CuNi (space group P-6m2) by LDA => volume 10 Å³/atom